First-principles data

formula  space group  functional  spontaneous polarisation [μC/cm²]
Ca2SrC3S  P21  r²SCAN, at 0 K, by one route  3.6
water (H2O)  P42nm  r²SCAN+rVV10, at 0 K, by one route  83.9
NaCdF3  R3c  r²SCAN, at 0 K, by one route  30.1
Ag2MnZrS4  Pm  r²SCAN+rVV10, at 0 K, by one route  28.2
niobium(V) oxybromide (NbOBr3)  C2  r²SCAN+rVV10, at 0 K, by one route  20.0
TlSbSe2  P21/m  r²SCAN+rVV10, at 0 K, by one route  0.0
WOSBr  C2  r²SCAN+rVV10, at 0 K, by one route  23.6
phosphorus triiodide (PI3)  P63cm  r²SCAN+rVV10, at 0 K, by one route  51.5
BiCrO3  R3c  r²SCAN, at 0 K, by one route  78.2
AsI6P  P3  r²SCAN+rVV10, at 0 K, by one route  49.1
ScZnAgS3  R3m  PBEsol, at 0 K, by one route  5.0
Sn2ZrF8  C2/m  r²SCAN+rVV10, at 0 K, by one route  0.0
BiLiSe2  Fdd2  r²SCAN+D4, at 0 K, by one route  22.9
CsAs2F7  C2  r²SCAN, at 0 K, by one route  31.2
KHTeO3  P1  r²SCAN+rVV10, at 0 K, by one route  45.3
antimony(III) fluoride (SbF3)  Aea2  r²SCAN, at 0 K, by one route  35.4
AgLiBr2  Pmc21  r²SCAN+rVV10, at 0 K, by one route  25.8
tungsten(VI) oxide (WO3)  P63  r²SCAN, at 0 K, by one route  79.4
NaOH·H2O  Pc  rev-vdW-DF2, at 0 K, by one route  18.0
AlFeO3  R3c  r²SCAN+U, at 0 K, by one route  99.4
Rb6HgTe4  P63mc  r²SCAN+rVV10, at 0 K, by one route  0.2
scandium oxyhydroxide (ScO(OH))  R3m  r²SCAN, at 0 K, by one route  47.0
PbSb2Te4  R-3m  r²SCAN+rVV10, at 0 K, by one route  0.0
gallium oxyhydroxide (GaO(OH))  R3m  r²SCAN, at 0 K, by one route  42.7